Calculations on the gas-phase reaction HfCp2I2 → HfCp2I + I with PBE0-D3(BJ) yield a Hf-I distance to the leaving ligand in the reactant of 2.798 Å, a total Wiberg-Mayer bond order to the leaving ligand of 0.92, a relaxed force constant of the bond that breaks of 117 N/m, a Bader charge on the leaving ligand in the reactant of -0.59 e and an electronic dissociation energy to unrelaxed fragments of 379 kJ/mol.